Computed values

formula	symmetry	system	functional	remark	result
amorphous Ga-Zn-O with Ga:Zn = 5:1	-	Zn atom (bonded to 4 O; 3.52 Å from the defect) at an O vacancy with one H 2.1 Å away (charge -1; as H on metal; the missing O was bonded to 3 Ga; the metals nearest to the vacant site are Ga at 1.5 Å, Ga at 1.7 Å, Ga at 2.5 Å, Ga at 3.5 Å and Zn at 3.5 Å)	LAK on r2SCAN geometries	such values missed their lab check; a learned potential made the glass; metals trap two of the electrons	nuclear quadrupole coupling constant C_Q of ⁶⁷Zn 41.7 MHz
ferroelectric LiNbO3	R3c	Sr on Li's site	HSE	a further charge may be stable; this method missed its lab check	maximum stable charge state, q_max 1 e; lowest stable defect charge state 0.00 e
amorphous indium gallium zinc oxide with an atomic ratio of In:Ga:Zn = 5:1:6	-	O atom (bonded to 1 In and 3 Zn at 1.88 to 2.18 Å), quenched, defect-free, sample ID 5	r²SCAN	such values missed their lab check; a learned potential made the glass	¹⁷O quadrupolar coupling constant C_Q 1.53 MHz; η_Q 0.62
melt-quenched amorphous InGaZnO4 (quench rate 3 K/ps)	-	O atom (bonded to 2 In and 1 Ga; 3.28 Å from the defect) at an O vacancy with one H 2.9 Å away (charge -1; as H on metal; the missing O was bonded to 3 In; the metals nearest to the vacant site are In at 1.9 Å, In at 1.9 Å, In at 2.0 Å, Zn at 2.9 Å and Ga at 3.5 Å)	r²SCAN	such values missed their lab check; a learned potential made the glass; metals trap two of the electrons, and in HSE06 such forms are almost never as stable as charge +1; includes a lasting rearrangement of the glass	¹⁷O quadrupolar coupling constant C_Q 5.28 MHz; η_Q 0.56
w-aluminium nitride	-	Ta_Al center, spin-polarized, total moment 2 μB at charge state 0 and 3 μB at charge state -1	r2SCAN + one-dimensional multiphonon theory with HSE06 coupling	the carrier changes its orbital on the way; such values missed their lab check badly, and real capture can be far faster	direct non-radiative multiphonon capture cross-section for electrons at 300 K, defect initially in charge state 0 2.2e-16 cm²
an extra Ta atom in amorphous Al2O3	-	charge +2, Fermi level at mid-gap, mean over cells' lowest sites	PBEsol on r2SCAN geometries	not checked against measurements; a learned potential made the glass	solution energy with bulk tantalum as the reference state 1.61 eV; solution energy (atomic Ta reference) -7.32 eV
amorphous Ga-Zn-O with Ga:Zn = 1:1	-	O atom (bonded to 2 Ga and 1 Zn; 2.91 Å from the defect) at an O vacancy (charge 0; the missing O was bonded to 1 Ga and 2 Zn; nearest metals Ga at 1.5 Å, Zn at 1.8 Å, Zn at 2.1 Å, Ga at 2.8 Å and Ga at 3.3 Å)	r²SCAN	not checked against measurements; a learned potential made the glass; with the core hole its sign may differ	initial-state O 1s core-level shift (CLS) from the mean O binding energy in the defect-free film 0.22 eV; initial-state O 1s core-level binding energy shift relative to the same atom in the defect-free structure 0.12 eV
reaction Hf(NH3)CpCl3* → Hf(NH2)CpCl3* + H* on Hf/N-terminated HfN(100)	-	-	harmonic transition-state theory on RPBE//rev-vdW-DF2	the barrier may be far too high, as the path may not begin at the reactant's lowest pose	log₁₀(k_−1/s⁻¹), reverse step, per site with θ = 1 for each reacting adsorbate, T = 300 °C -12.3
bromellite (beryllium monoxide)	-	Vac_Be-H_i pair, charge state -1, Cs symmetry	RPBE at r2SCAN's lattice	-	H–O bond length at the defect 1.004 Å; H···A distance (A = nearest acceptor faced by the defect H, here O) 2.069 Å
alpha-aluminum(III) oxide	-	As_O center, spin magnetic moments of 0 and 1 μB in charge states +3 and +2, respectively, metastable in charge state +2	HSE	it has rearranged away from the named sites; one charge is never the lowest (negative U); such values missed their lab check	free-to-bound emission linewidth at 0 K (electron capture in charge state +3) 0.67 eV; emission linewidth at 0 K for hole capture by the +2 charge state 0.69 eV
pristine Si(001)(2×1)	-	band of the scissor of SbH2 bonded to Si (one mode per cell) at the reacting site after the step SbH3(g) → SbH2* + H* (at the two atoms of one dimer (bare Si and bare Si)), 2.4 nm² supercell	r2SCAN+rVV10	not checked against measurements; the product may have lower forms	infrared intensity per cell for polarization perpendicular to the surface 0.0 km/mol
monoclinic HfO2	P21/c	S on O's site next to Sc on Hf's site, charge 0, spin 1/2, on the O site with 3 Hf at a mean 2.08 Å, about C1 symmetry, nucleus: S with 2 O at 2.35 to 2.62 Å, 1 Sc at 2.41 Å and 3 Hf at 2.44 to 2.85 Å, part of the defect and with the most spin	PBEsol on HSE06 geometries	this charge is never the stable one; the isotropic part lacks core polarization	³³S Fermi contact hyperfine coupling 32.0 MHz; uniaxial hyperfine constant (A∥ − a)/2 of sulfur-33 52.0 MHz
formation of SiH3* and HI* from SiH4* and I* on Si-terminated MoSi2(10-11) (hexagonal phase)	-	-	RPBE//rev-vdW-DF2	not checked against measurements; the surface itself rearranges	ΔE_rxn (species adsorbed separately) 0.70 eV
monoclinic zirconium(IV) oxide	-	Ga_Zr-Si_Zr pair, charge 0, spin 1/2, about C1 symmetry, nucleus: Zr with 7 O at 2.04 to 2.36 Å, 2.16 Å from the atom with the most spin	PBEsol on HSE06 geometries	a lower, rearranged state exists; the isotropic part lacks core polarization	⁹¹Zr dipolar hyperfine term T (A∥ = a_iso + 2T) -0.40 MHz
aqueous [Zn(C3H4N2)3(H2O)3]²⁺ ion	-	octahedral, singlet, ligand bound by 3 ring N, protonated at ring N ×3; ligand, in any protonation state: imidazole	B3LYP-D4/C-PCM with no outer waters	-	bond distance from Zn to the endocyclic N atom of the ligand 2.088 Å; d(Zn–OH2) 2.252 Å
AlAs(110) surface without adsorbates	-	neutral P atom on As's site, surface cell area 1.36 nm²	HSE06-D3(BJ)//r2SCAN+rVV10	r2SCAN+rVV10 missed its lab check	E_seg(6→surface), negative = favourable 0.15 eV; E_seg (layer 6 → layer 2), negative if favorable -0.01 eV; E_seg(6→3), negative = favourable 0.03 eV; segregation energy from layer 6 to layer 4, negative if favorable 0.00 eV
amorphous In-Ga-Zn oxide (In:Ga:Zn = 2:1:3)	-	O atom (of a hydroxyl; neighbours Zn at 1.98 Å (which has 4 O), In at 2.17 Å (6 O), Zn at 2.19 Å (5 O); H at 1.013 Å; 1.01 Å from the defect) at interstitial H (charge +1; as a hydroxyl; nearest metals Zn at 2.4 Å, Zn at 2.5 Å, In at 2.5 Å, Ga at 2.7 Å and In at 2.7 Å), 1 eV broadening, energy scale calibrated to ZnO's measured peak	r2SCAN with a full core hole	such values missed their lab check; a learned potential made the glass; includes a lasting rearrangement of the glass	oxygen K-edge photoabsorption onset (defined by σ reaching 0.25 Mb) 533.21 eV; O K-edge XAS intensity-weighted average energy (IWAE, 528–548 eV) 539.70 eV; 1st peak energy in O K-XANES (of 3 peaks) 534.7 eV; O K-edge NEXAFS peak energy (2nd peak out of 3) 537.7 eV; O K-edge photoabsorption peak location (no. 3 of 3) 540.6 eV
Ge(110) capped by a monolayer of H, one on each topmost Ge	-	etch step Cl2(g) → Cl (on a further Ge) + Cl (on the site's own Ge and its neighbour Ge), with the surface's Ge-Ge and Ge-Ge parted (the first reaction of Cl2 near the Ge-Ge back bond of (*Ge)(*GeH)2GeCl), surface unit cell of 1.36 nm²	rev-vdW-DF2//r2SCAN+rVV10	not checked against measurements	ΔE_ads before reaction (negative if bound) -0.28 eV; reaction energy relative to the separated reactants -0.82 eV
the aqueous cleavage of the Si-O bond of Si(OH)3-OSi(OH)2F (a cluster model of SiO2) by HF	-	3 further explicit waters, etchant at 1 mol/L, associative path	PBE0-D3(BJ)/SMD//B3LYP-D4	this method missed its lab check	relative Gibbs energy of the pre-reactive complex (25 °C, separated reactants as zero) 3.3 kJ/mol; free energy of activation from the separated reactants to the first transition state at 25 °C (Si–F bond formation with 2 hydrogen transfers) 47.1 kJ/mol; Gibbs free energy of the first intermediate (adduct) relative to the separated reactants at 25 °C 29.5 kJ/mol; ΔG‡(TS2, H transfer) measured from the separated reactants at 25 °C 34.5 kJ/mol; ΔG(separated reactants → adduct Int2) at 25 °C 34.6 kJ/mol; Gibbs free energy change from the isolated reactants to transition state 3 (silicon–oxygen bond scission) at 25 °C 38.4 kJ/mol
monoclinic gallium sesquioxide	-	Zr_Ga-H_i pair, charge 0, at a 6-fold site of Ga, Cs symmetry, local vibrational mode: the 2nd highest of 3	HSE06 at r2SCAN's lattice	-	ω_harm (80-site cell, 1 k-point) 1283 1/cm
reaction Cu(hfac)(cod)* → Cu(cod)* + hfac* on Al-terminated θ-CuAl2(001) precovered with 3.8 C2H5 per nm²	-	1.83 nm² cell, cod: 1,5-cyclooctadiene, hfac: hexafluoroacetylacetonate	harmonic transition-state theory on RPBE//rev-vdW-DF2	the layer rearranges into a higher form than its reference, and a lower one may exist; an adsorbed state may be short-lived; it may split as it lands; may be too fast, as any rise to the separated fragments isn't counted; the reactant is unbound in this method, so this means little	log10 k_fwd (s⁻¹) at 200 °C 12.9; log10 k_fwd (s⁻¹) at 300 °C 12.9; log10 k_fwd (s⁻¹) at 400 °C 12.9
Rh (elemental rhodium)	Fm-3m, #225	A-step kink (close-packed edge, square microfacet) on (111) terraces, from the unreconstructed (659) vicinal surface, kink spacing 9.3 Å, terrace width 8.8 Å	r2SCAN+rVV10 on rescaled PBEsol geometries	this method missed its lab check; not converged with the slab's thickness or the k-mesh	formation energy per kink 205 meV; mean thermal kink spacing x_0 (independent-kink estimate, 25 °C) 390 nm; mean thermal kink spacing x_0 (independent-kink estimate, 200 °C) 21 nm; mean thermal kink spacing x_0 (independent-kink estimate, 400 °C) 4.9 nm
amorphous In-Zn-O with In:Zn = 5:1	-	O atom (bonded to 2 In and 2 Zn; 2.90 Å from the defect) at interstitial H (charge -1; as a hydroxyl; nearest metals Zn at 2.2 Å, In at 2.4 Å, In at 2.5 Å, In at 2.7 Å and In at 3.1 Å)	LAK on r2SCAN geometries	such values missed their lab check; a learned potential made the glass; the structure isn't a minimum in HSE06; it may ionize in a larger cell; metals trap two of the electrons, and in HSE06 such forms are almost never as stable as charge +1; includes a lasting rearrangement of the glass; the sign means little, as η is near 1	¹⁷O quadrupolar coupling constant C_Q -3.21 MHz
amorphous In-Ga-O with In:Ga = 1:2	-	O atom (bonded to 1 In and 2 Ga; 2.94 Å from the defect) at interstitial H (charge +1; as a hydroxyl; nearest metals In at 2.5 Å, In at 2.5 Å, In at 2.7 Å, Ga at 2.7 Å and Ga at 2.7 Å)	r²SCAN	not checked against measurements; a learned potential made the glass; without the cell's charged background, about 0.2 eV higher per unit of positive charge; with the core hole its sign may differ	initial-state O 1s core-level shift (CLS) from the mean O binding energy in the defect-free film 0.33 eV; initial-state O 1s core-level binding energy shift relative to the same atom in the defect-free structure -0.10 eV